First-principles data

cubic NSc4Se3 in Pm-3m by PBE → heat of formation -1.34 eV/atom
tetragonal LuRu2Si2 in I4/mmm by SevenNet-0 (machine-learned potential) → heat of formation -0.91 eV/atom
hexagonal N2TiW in P-6m2 by PET-OMAD-S (machine-learned potential) → heat of formation -1.21 eV/atom
trigonal CuS2Ti in P-3m1 by r2SCAN → heat of formation -1.07 eV/atom
trigonal cadmium metaphosphate in P-31m by PBEsol → heat of formation -1.97 eV/atom
Mg3PbSe4 in P-43m by rev-vdW-DF2 → heat of formation -0.94 eV/atom
fluorite-type AuIn2 by PET-OMat-S (machine-learned potential) → heat of formation -0.26 eV/atom [measured: formation enthalpy = -18 kcal/mol (298.15 K)]
rhombohedral InN2Sc in R3m by PET-OMat-S (machine-learned potential) → heat of formation -0.81 eV/atom